PBE+D3(BJ) run on 1T-NiTe2 [P-3m1], -2% uniaxial strain along [0001] finished: average lateral strain = 0.543 %
PBEsol run on ordered AlP0.25As0.5Sb0.25 [#160], [0001] axis strained uniaxially by +1% finished: average lateral strain = -0.214 %
PBE run on NaMn7O7F [#156], [0001] axis strained uniaxially by +1.6% (remark: not the ground state) finished: average lateral strain = -0.547 %
PBEsol run on wurtzite GaN, [0001] axis strained uniaxially by -2% finished: average lateral strain = 0.413 %